Computed values

At the r2SCAN level, L21 Ni2CuSn shows an electronic density of states near the Fermi level (within about 0.4 eV) of 0.559 states/eV per atom.
At the r2SCAN level, a neutral Ir-on-Mn antisite in IrMnO4 (I41md) (24-atom cell, from the pure elements) (remark: doubtful) shows an E_f of 3.46 eV.
According to HSE06, a (110) film of ZrNi2Ga (about 8 Å thick, with Al for the outermost Ga) has an electronic density of states near the Fermi level (within about 0.2 eV) of 0.364 states/eV per atom.
According to r2SCAN, a (10-10) film of MgPd3Cu2 (about 7 Å thick ({211} on the underlying cubic axes), with Ni for the outermost Cu) (remark: doubtful: the cell isn't fully relaxed) has an electronic density of states near the Fermi level (within about 0.2 eV) of 0.442 states/eV per atom, a spin polarization around the Fermi energy of -39.43 % and a highest spin moment of any atom of 1.181 μB.
According to HISS, a (0001) film of BaMo3Te3 (about 11 Å thick, with Ca for the outermost Ba) has a computed bandgap of 0.00 eV.
At the HSE03 level, the (10-11) surface of AlB2-type HfB2 (P6/mmm) (6.4 Å film) shows a work function φ of 4.15 eV. Experiment gives HfB2 (P6/mmm) a work function of 3.5 eV (thermionic emission).
At the HSE06 level, the (100) surface of SrRhNiGa2 (I-4m2) (6.2 Å film) shows a work function φ of 3.43 eV.
At the HSE06 level, Au3GaSn (P2_1/m, #11) shows an electronic density of states near the Fermi level (within about 0.2 eV) of 0.301 states/eV per atom.